DFT results

PET-OMAD-S (machine-learned potential) gives cubic ordered K0.75Na0.25Br (Pm-3m) a NaBr–KBr mixing energy (Fm-3m endmembers as reference) of 23.16 meV/atom.